Simulation summary

Zn at a (10-11)[1-210] STGB in hcp Ru (substituted for Ru, areal solute concentration 1.52 atoms/nm²) was studied in LAK + Landauer transport (remark: the same calculation in r2SCAN missed its lab check on pure metals' clean boundaries; may not be converged), where its increase in resistance-area product over the clean boundary equals 0.178 fΩ m², its specific resistance equals 0.466 fΩ m², its ⟨R⟩, average electron reflection probability equals 43.1 % and its Landauer conductance per unit area equals 0.9259 ×10¹⁵ S/m².